Calculations on B-B bond scission in adsorbed B2 to give 2 B* on Ru(10-15) with optB88-vdW//rev-vdW-DF2 (remark: the same calculation in rev-vdW-DF2 missed its lab check) yield an activation barrier from the adsorbed reactant of 0.48 eV.
With rev-vdW-DF2, we obtain for the reaction MoH(cyclo[CCHCHCHCH])(CO)3* → MoH(CO)3* + cyclo[CCHCHCHCH]* on Mo(110) (remark: this method missed its lab check; the barrier may be far too high, as the path may not begin at the reactant's lowest pose) an activation barrier from the adsorbed reactant of 0.74 eV.
With RPBE//rev-vdW-DF2, we obtain for the reaction Ir(EtCp)(chd)* → Ir(cyclo[CH2CHCHCHCHCH])(EtCp)* + H* on Ir(211) (chd: 1,3-cyclohexadiene) (remark: DFT didn't follow the whole path) an activation barrier from the adsorbed reactant of 0.12 eV and an energy of the transition state relative to the gas-phase reactant of -1.80 eV.
Calculations on *CH3 → *CH2 + *H over Rh(211) with optB88-vdW//rev-vdW-DF2 (remark: the same calculation in rev-vdW-DF2 missed its lab check) yield an activation barrier from the adsorbed reactant of 0.42 eV.
Calculations on the reaction Ti(CH3CH(CH3)O)2* → Ti(CH3CH(CH3)O)* + CH3CH(CH3)O* on Si-terminated C54-TiSi2(111) with rev-vdW-DF2 (remark: this method missed its lab check) yield an activation barrier from the adsorbed reactant of 0.31 eV.